MACE-MPA-0 (machine-learned potential) gives cubic Mg₂FeH₆ (space group Fm-3m) a wavenumber of the lowest-lying optical phonon at the Brillouin zone centre (negative if imaginary) of 191.9 1/cm. DFT (PBEsol) predicts that trigonal CdHg₃Zn₄Se₈ (space group P3m1) has a bulk modulus B0 of 56 GPa. SOGGA11 predicts that orthorhombic Ba₂Mg₄CoPt (space group Amm2) (Amm2 ordered phase, 67% dissimilar pairs) has an electronic density of states near the Fermi level (within about 0.4 eV) of 0.882 states/eV per atom, a spin polarization P close to the Fermi level of -27.64 % and a largest atomic spin magnetic moment of 0.822 μ_B. DFT (r2SCAN) gives cubic Ba₂TiMoO₆ (space group Fm-3m) a bulk modulus B0 of 184 GPa. DFT (PBEsol) gives monoclinic CdZn₄Se₃Te₂ (space group Cm) a Debye temperature from elastic constants of 230.6 K. DFT (r2SCAN) predicts that monoclinic CuAg₃Cd₂Ge₂S₄Se₄ (space group C2) has a heat of formation of -0.41 eV per atom. MVS predicts that rhombohedral Bi₂SbGaSe₆ (space group R3m) has a calculated Eg^dir of 0.878 eV. DFT-LDA gives hexagonal Ti₂S (space group P6₃/mmc) (cell parameters taken from Hf₂S) an electronic density of states near the Fermi level (within about 0.2 eV) of 0.954 states/eV per atom.